DFT results

With DD-r2SCANH with spin-orbit coupling, we obtain for monoclinic Cu$_{2}$ZnSiTe$_{2}$Se$_{2}$ [C2] a calculated E$_{gap}$ of 1.2 eV.